Calculated properties

Task: estimate the harmonic transition-state theory on RPBE//rev-vdW-DF2 result for the decomposition of chemisorbed or physisorbed SiHCl to surface-bound SiCl and H on Co/Si-terminated CoSi2(110).
Answer: log10(kf/s⁻¹) at 200 °C 13.0, log10(kf/s⁻¹) at 300 °C 13.1, log10(kf/s⁻¹) at 400 °C 13.1 and log10 of the reverse rate coefficient in s⁻¹ per surface site at 300 °C, for unit coverages of the reacting species 8.6

Task: estimate the ωB97M-V/SMD//B3LYP-D4 with 12 explicit outer waters result for [Zn(H3SiO4)2(H2O)3] in aqueous solution (trigonal bipyramidal, singlet, ligand bound by 2 O, protonated at O ×6; ligand, in any protonation state: silicate).
Answer: total intrinsic atomic orbital (IAO) charge on the outer waters 0.20 e

Q: What does PBE0-D3(BJ)//ωB97X-D3(BJ) give for the gas-phase dissociative ionization e⁻ + Te(SiMe3) → Te⁺ + SiMe3 + 2 e⁻ (remark: not checked against measurements)?
A: The thermochemical threshold Eth(0 K) is 11.92 eV.

Q: What does harmonic transition-state theory on r2SCAN+rVV10//rev-vdW-DF2 give for the reaction Co(tmeda)(C2H5)Cl* + H* → Co(tmeda)Cl* + C2H6* on Al/Co-terminated CoAl(110) (tmeda: tetramethylethylenediamine) (remark: the same calculation in rev-vdW-DF2 missed its lab check on barriers; the energy of spin polarization is rev-vdW-DF2's; the program warned about an electronic state; the slab's lower magnetic state isn't used)?
A: The log10 of the forward rate constant in site⁻¹ s⁻¹ at 200 °C and unit coverages is -0.4, the log10 of the forward rate constant in site⁻¹ s⁻¹ at 300 °C and unit coverages is 2.0, the log10 of the forward rate constant in site⁻¹ s⁻¹ at 400 °C and unit coverages is 3.7 and the log10 of the reverse rate coefficient in s⁻¹ per surface site at 300 °C, for unit coverages of the reacting species is -4.1.

Task: estimate the DD-RSH-CAM result for Sc replacing Si (Sc_Si) in low quartz (silicon dioxide) (remark: not converged with the cell's size; less sure for a partly filled d or f shell; the carriers may be the host's own; a charge may not be stable; the host's gap may be too wide; this method missed its lab check).
Answer: (3+/2+) defect level above the top of the valence band 1.89 eV and (3+/2+) defect level below the bottom of the conduction band 9.04 eV

Q: What does RPBE-D3//r2SCAN+rVV10 give for MeOH adsorbed on β-Si3N4(0001) with 6.0 F and 6.0 NH per nm² (molecular adsorption, coverage 0.67 nm⁻²) (remark: not checked against measurements)?
A: The adsorption energy (negative if bound) is -0.45 eV.

Q: What does r2SCAN+rVV10 give for wurtzite GaN with 8.33% Mg and 8.33% Hf on the cation sublattice (fully relaxed, single Ga40Mg4Hf4N48 SQS, single domain) (remark: not checked against measurements)?
A: The piezoelectric modulus e33 is 1.25 C/m2, the piezoelectric modulus e31 is -0.50 C/m2, the piezoelectric modulus e15 is -0.30 C/m2 and the clamped-film piezoelectric coefficient e31,f is -0.91 C/m2.

Q: What does PBEsol on r2SCAN geometries give for Ru migration by the vacancy mechanism in W2C (space group P-31m) (on W's site, paired with a vacancy of W) (remark: not checked against measurements; activation energies built on it missed their lab check)?
A: The diffusion barrier along [001] is 2.98 eV, the upper bound on the 3D migration barrier is 3.25 eV and the E_saddle,max (solute hops) − E_min (solute–vacancy pair) is 2.39 eV.

Task: estimate the r2SCAN+rVV10 result for the reaction SiH3* + H* → SiH2* + H2(g) (elimination from an adsorbed fragment; the group's H leaves with the other site's H) at two bonded surface atoms (Ge-SiH3 and Ge-H) on otherwise hydrogen-covered silicon (110) surface (cell cross-section 1.25 nm² parallel to the surface) (remark: not checked against measurements).
Answer: overall reaction energy to separated products, best site found 1.53 eV

Task: estimate the B2GP-PLYP-D3(BJ)//ωB97X-D3(BJ) result for gaseous Si(NHMe)⁻ (triplet, anion of: (methylamido)silicon) (remark: a ground state's spin is unsure; the ion is at best metastable).
Answer: singlet–triplet splitting ΔEST (singlet minus triplet, no ZPE) 0.06 eV

Q: What does rev-vdW-DF2 give for NH3 on Al-terminated RuAl(100) (remark: this method missed its lab check on binding energies)?
A: The harmonic Gibbs free energy of adsorption at 10 Pa and 200 °C is 0.21 eV, the harmonic Gibbs free energy of adsorption at 10 Pa and 300 °C is 0.42 eV and the harmonic Gibbs free energy of adsorption at 10 Pa and 400 °C is 0.63 eV.

Q: What does PBEsol on rescaled r2SCAN geometries give for a F interstitial defect (F_i) in zirconium mononitride (ZrN) (space group Fm-3m) (P_F2 = 1 bar, solid solution only, compounds not considered) (remark: not checked against measurements)?
A: The log10 of the equilibrium concentration of dissolved F in atoms per host atom at 100 °C is -9.1, the log10 of the equilibrium concentration of dissolved F in atoms per host atom at 400 °C is -7.2 and the log10 of the equilibrium concentration of dissolved F in atoms per host atom at 800 °C is -6.3.

Q: What does r2SCAN+rVV10 give for wurtzite AlN with 4.17% Sr and 4.17% Si on the cation sublattice (stress-free, Al44Sr2Si2N48 SQS supercell, one configuration)?
A: The volume per cation is 21.28 Å³, the c/a is 1.604 and the mean dimensionless internal parameter, u is 0.3818.

Task: estimate the PBE0-D3(BJ)//ωB97X-D3(BJ) result for SiFCl2I → SiFCl2 + I (gas phase) (remark: not checked against measurements).
Answer: ΔE_diss(0 K) 3.16 eV

Task: estimate the CCSD(T)//ωB97X-D3(BJ) result for gaseous InH3(py) (name: trihydrido(pyridine)indium) (remark: not checked against measurements).
Answer: VIE 9.28 eV, adiabatic ionization potential (cation consists of loosely bound fragments) 7.49 eV, vertical electron affinity 0.11 eV, electron affinity (adiabatic) 0.59 eV and VDE of the anion 0.78 eV

Task: estimate the r2SCAN+rVV10 result for Ce-substituted HfO2 with the tetragonal P42/nmc structure and an Ce cation fraction of 9.38% (stress-free, Hf29Ce3O64 SQS supercell, one configuration) (remark: not checked against measurements).
Answer: polycrystalline bulk modulus in the Hill approximation 202 GPa and isotropic aggregate shear modulus, (GV + GR)/2 68 GPa

Q: What does DD-PBE0 on HSE06 geometries give for Zn replacing Si (Zn_Si) in 4H-carborundum (space group P63mc) (4H polytype, charge -1, spin 1/2, on the hexagonal site of Si, about Cs symmetry, nucleus: C with 4 Si at 1.88 to 1.89 Å, 2.94 Å from the atom with the most spin)?
A: The isotropic ¹³C hyperfine coupling constant is 8.71 MHz, the b(¹³C) (where A∥ = a + 2b) is 3.96 MHz and the Voronoi spin population of the atom is 0.035 electrons.

Task: estimate the optB88-vdW//rev-vdW-DF2 result for the decomposition of surface-bound CH3C(C)O to surface-bound CH2C(C)O and hydrogen adatom on Mo(321) (remark: the same calculation in rev-vdW-DF2 missed its lab check).
Answer: forward activation barrier from the adsorbed reactant 0.66 eV

Task: estimate the LAK result for La2Rh2In (space group P4/mbm) (r2SCAN structure).
Answer: resistivity–mean free path product for transport along a, constant-λ approximation 31.2 ×10⁻¹⁶ Ω m², (ρ₀λ)_c, constant mean free path 15.4 ×10⁻¹⁶ Ω m² and resistivity-mean free path product ρλ in the constant-λ approximation (from the orientationally averaged conductivity) 23.3 ×10⁻¹⁶ Ω m²

Q: What does r2SCAN+rVV10 give for polar orthorhombic (Pca2_1) ZrO2, Sn on 6.25% of cation sites, uncompensated O vacancies on 1.56% of O sites (stress-free, one Zr30Sn2O63 SQS, homogeneous ferroelectric reversal along the tetragonal-mediated path)?
A: The volume per cation at the transition state is 34.09 Å³ and the calculated energy gap (at the transition state) is 2.96 eV.

Task: estimate the PBEsol result for antipolar orthorhombic (Pbca) ZrO2 with Sc on 6.25% of the cation sites and compensating vacancies on 1.56% of the O sites (clamped to the polar phase's (111) plane at +2% biaxial strain, in its own lowest orientation, one quasi-random Zr30Sc2O63 cell) (remark: not checked against measurements).
Answer: calculated energy gap (counting any defect levels) 3.54 eV

Task: estimate the PBE0-D3(BJ) result for the gas-phase reaction AlMe2Cl(NMe3) → AlMe2Cl + NMe3 (remark: this method missed its lab check).
Answer: reaction enthalpy for bond cleavage at 298 K 131.4 kJ mol⁻¹ and entropy change of the reaction at 298 K and 1 bar 178 J/(mol K)

Q: What does DLPNO-CCSD(T)/CBS//B3LYP-D4 plus ωB97M-V/SMD solvation with no outer waters and a literature proton hydration energy give for the formation of [TaOF5]²⁻(aq) and H⁺(aq) from [TaF5(OH)]⁻(aq) (remark: the same calculation in ωB97M-V/SMD missed its lab check; the method's mean absolute error on like measurements is 4.4 log units)?
A: The ionisation constant pKa at 25 °C is 7.1.

Task: estimate the PBEsol (partly with r2SCAN force constants) + T-matrix and Boltzmann transport result for Al on Hf's site in monoclinic HfO2 (space group P21/c) (charge +1, no free-carrier scattering, averaged over directions) (remark: the same calculation in r2SCAN missed its lab check on dopants that give free carriers; the defect's scattering is probably a little low; the host's anharmonic force constants fit less well than usual; rough, as a distortion around the defect is nearly unstable).
Answer: defect density required to reduce the lattice thermal conductivity by 10% at room temperature 2e+19 cm^-3 and defect density required to reduce the lattice thermal conductivity by 50% at room temperature 3.1e+20 cm^-3

Task: estimate the r2SCAN result for the fcc Cu grain boundary (Σ11, asymmetric tilt, planes (554)/(-1-18), rotation axis [1-10]) (remark: not checked against measurements; may depend on the cell's size).
Answer: work of separation per unit area 2.83 J m-2

Q: What does LC-ωPBE-D3(BJ)/SMD//B3LYP-D4 give for the WO2(OH)-OWO2OH + HF2⁻ + NH4⁺ reaction (aqueous, W-O cleavage, WO3 cluster model) (1 M pre-complexed etchant, +3 explicit H2O, new metal-ligand bond forms first) (remark: this method missed its lab check; the metal has fewer neighbors than in many solids, so may react far more easily than its film; the metal may hold too few waters; ωB97M-V's barriers on metals are below measured ones; forms with a further bridge, which can be much lower, were left out)?
A: The Δ‡G at 25 °C (greatest increase from the reactants or any preceding local minimum) is 48.6 kJ mol⁻¹ and the log10 k (Eyring, per bond, k in s⁻¹, 25 °C, 1 M preassociated etchant) is 4.3.

Q: What does r2SCAN+rVV10 give for the reaction PCl3(g) → PCl2* + Cl* (dissociative adsorption) at the two atoms of one dimer (bare Si and bare Si) on otherwise Cl-covered Si(001)-2×1 (2.36 nm² cell)?
A: The saddle-point distance R(P···Si) of the bond formed in the reaction is 2.93 Å, the saddle-point distance R(Cl···Si) of the bond formed in the reaction is 2.20 Å and the saddle-point distance R(P···Cl) of the bond broken in the reaction is 2.45 Å.

Q: What does r2SCAN + transition-state theory with r2SCAN vibrations give for Pd_ad on Pd-terminated Pd2Si(10-11) (Fe2P type) (unreconstructed, termination with the lowest surface energy) (remark: this method missed its lab check on pure metals' adatoms; the vibrations may not be converged with the k-points; the crystal distorts easily, so it may depend on the cell; may be far off, as the crystal is nearly unstable; the path runs obliquely to this direction)?
A: The log10[Dd (cm²/s)] along [010] at T = 300 °C is -11.8, the log10 of the surface mass-transport diffusivity δD (cm³/s) at 100 °C along [010], stoichiometric crystal is -25.9, the log10 of the surface mass-transport diffusivity δD (cm³/s) at 300 °C along [010], stoichiometric crystal is -20.5 and the log10 of the surface mass-transport diffusivity δD (cm³/s) at 400 °C along [010], stoichiometric crystal is -18.9.

Task: estimate the harmonic transition-state theory on rev-vdW-DF2 result for the surface step CH2CHCHCH2* + O* → CH2CHCCH2* + OH* on the (111) face of rhodium (remark: this method missed its lab check on barriers).
Answer: log10 of the forward rate constant in site⁻¹ s⁻¹ at 200 °C and unit coverages 0.0, log10 of the forward rate constant in site⁻¹ s⁻¹ at 300 °C and unit coverages 2.3, log10 of the forward rate constant in site⁻¹ s⁻¹ at 400 °C and unit coverages 3.9 and log10 of the reverse rate coefficient in s⁻¹ per surface site at 300 °C, for unit coverages of the reacting species 3.8

Task: estimate the HSE06 result for Pd5ZnP (space group P4/mmm) (remark: not checked against measurements).
Answer: resistivity–mean free path product for transport along a, constant-λ approximation 17.9 ×10⁻¹⁶ Ω m², (ρ₀λ)_c, constant mean free path 13.0 ×10⁻¹⁶ Ω m² and (ρ₀λ)_avg, average over transport directions, constant mean free path 15.9 ×10⁻¹⁶ Ω m²

Q: What does B3LYP-D4/C-PCM give for the seventh transition state in the aqueous cleavage of the Si-N bond of Si(NH2)2F-NHSiH3 (a cluster model of silicon nitride) by water (helped by H2PO4⁻) (3 further explicit waters, etchant at 1 mol/L, associative path; at this point: H transfer)?
A: The Si–N_LG distance (LG: leaving group) is 1.874 Å and the modulus of the imaginary frequency ωi is 860 cm^-1.

Task: estimate the RPBE//rev-vdW-DF2 result for cyclo[C(CHCH3)CHCHCHCHCH] adsorbed on Ru(0001) precovered with 2.0 CN per nm² (1.02 nm² of surface per periodic cell) (remark: the same calculation in rev-vdW-DF2 missed its lab check on clean surfaces).
Answer: formation energy with CH4(g) and H2(g) as reference states 8.11 eV and weakening of adsorption relative to the clean surface (positive if weaker) -0.02 eV